Calculated properties

## ZrCo4Sn (space group F-43m), double counting: fixed, kelvin: 600
r2SCAN+DMFT at 600 K with a fixed double counting results
percentage of magnetic-ion-derived states at the poorer edge of the DMFT gap Eg, reported as 0 if Eg is zero or set by a wide band: 0.00 %

## GaTiFe2 (space group Fm-3m), double counting: fixed, kelvin: 600
r2SCAN+DMFT at 600 K with a fixed double counting results
percentage of magnetic-ion-derived states at the poorer edge of the DMFT gap Eg, reported as 0 if Eg is zero or set by a wide band: 0.00 %

## Ga3Mn (space group P42/mnm), double counting: fixed, kelvin: 600
r2SCAN+DMFT at 600 K with a fixed double counting results
percentage of magnetic-ion-derived states at the poorer edge of the DMFT gap Eg, reported as 0 if Eg is zero or set by a wide band: 0.00 %

## FeCoSb (space group F-43m), double counting: fixed, kelvin: 600
r2SCAN+DMFT at 600 K with a fixed double counting results
percentage of magnetic-ion-derived states at the poorer edge of the DMFT gap Eg, reported as 0 if Eg is zero or set by a wide band: 0.00 %